ordered Ga₀.₁₂₅Al₀.₈₇₅N [Cm, monoclinic], chromium on the aluminum site, an ordered alloy, on the 4b site with 4 N neighbours at a mean 1.89 Å, with the pure elements as reservoirs
functional: rev-vdW-DF2 with HSE06 band edges
remark: not checked against measurements
formation energy with Fermi level in mid gap: 3.22 eV
most stable charge with Fermi level in mid gap: 1 e

h-BN [P6₃/mmc, hexagonal], phosphorus on the nitrogen site, with the pure elements as reservoirs
functional: HSE
remark: not checked against measurements
formation energy with Fermi level in mid gap: 5.38 eV
most stable charge with Fermi level in mid gap: 0.00 e
formation energy with Fermi level at valence band top (charge +1): 4.89 eV
formation energy with Fermi level at valence band top (charge 0): 5.38 eV
formation energy with Fermi level at valence band top (charge -1): 10.29 eV
formation energy with Fermi level at valence band top (charge -2): 15.80 eV

cuprite (Cu₂O), interstitial ruthenium atom, with the pure elements as reservoirs
functional: r2SCAN with HSE06 band edges
remark: a lower state may be missing; the guest may have taken a host atom's site; not checked against measurements
formation energy with Fermi level in mid gap: 3.51 eV
most stable charge with Fermi level in mid gap: 1 e

Mg1 O1 [Fm3̄m, cubic], rhodium on the magnesium site, with the pure elements as reservoirs
functional: HSE
remark: a hybrid suits this metal reservoir poorly; not checked against measurements
formation energy with Fermi level in mid gap: 4.75 eV
most stable charge with Fermi level in mid gap: 1 e
formation energy with Fermi level at valence band top (charge +2): 0.82 eV
formation energy with Fermi level at valence band top (charge +1): 1.48 eV
formation energy with Fermi level at valence band top (charge 0): 5.19 eV
formation energy with Fermi level at valence band top (charge -1): 9.65 eV